Ga3CoMg (Pnma) by DFT-r2SCAN -> atomic volume 15.9 Å³/atom
FeLaSb2 (Pmma) by DFT-r2SCAN -> atomic volume 25.6 Å³/atom
C14H14Mn2NO8P (P-1) by r²SCAN+rVV10 -> atomic volume 10.9 Å³/atom
AuLa3N (P4/mbm) by r²SCAN+rVV10 -> atomic volume 25.1 Å³/atom